crystal, symmetry, method, modulus of rigidity (G) [GPa], modulus of elasticity in tension [GPa]
orthorhombic TaVO5, Pnma, r2SCAN meta-GGA, 48, 127
tetragonal ZnGaAlTe4, I-4, r2SCAN meta-GGA, 22, 55
orthorhombic Pb23HgO24, Amm2, r2SCAN+rVV10, 16, 41
rhombohedral Na12Cd7In, R-3, r2SCAN+rVV10, 8, 21
SrCaAl4O8, P21, r2SCAN meta-GGA, 50, 124
Li4FeW2SbO12, P1, r2SCAN+U, 102, 248
tetragonal ScPd8, I4/mmm, r2SCAN+rVV10, 58, 158
hexagonal Sr3Cu8Sn4, P63mc, r2SCAN meta-GGA, 35, 89
rosiaite-type manganese(II) antimonate, -, r2SCAN+rVV10, 62, 162
monoclinic Ba2Ir3O8, C2/m, r2SCAN meta-GGA, 34, 94
tetragonal Ag2CdSiO4, I-4, r2SCAN meta-GGA, 17, 49
tetragonal BiSnO2Br, I4mm, r2SCAN+rVV10, 27, 68